Computed values

Calculations on cubic KNa2P (space group Fm-3m, cubic) with G₀W₀@r2SCAN yield a calculated E_g,dir − E_g (G0W0, no excitonic effects) of 0.00 eV.

Calculations on monoclinic Ca2N5PW (space group Cc, monoclinic) with G₀W₀@r2SCAN yield a calculated E_g,dir − E_g (G0W0, no excitonic effects) of 0.14 eV.

Calculations on monoclinic ordered CaGe0.5Si0.5N2 (space group Pc, monoclinic) with G₀W₀@r2SCAN yield a calculated E_g,dir − E_g (G0W0, no excitonic effects) of 0.00 eV.

With G₀W₀@r2SCAN, we obtain for orthorhombic Br3InSn (space group Cmcm, orthorhombic) a calculated E_g,dir − E_g (G0W0, no excitonic effects) of 0.26 eV.

With G₀W₀@r2SCAN, we obtain for K2Li4S3 (space group I4/mmm) a calculated E_g,dir − E_g (G0W0, no excitonic effects) of 0.03 eV.

With G₀W₀@r2SCAN, we obtain for hexagonal AsBaCaH (space group P-6m2, hexagonal) a calculated E_g,dir − E_g (G0W0, no excitonic effects) of 0.00 eV.

Calculations on tetragonal F5H4K (space group P422, tetragonal) with G₀W₀@r2SCAN yield a calculated E_g,dir − E_g (G0W0, no excitonic effects) of 0.15 eV.

With G₀W₀@r2SCAN, we obtain for tetragonal BrCs2N3 (space group P4/mmm, tetragonal) a calculated E_g,dir − E_g (G0W0, no excitonic effects) of 0.02 eV.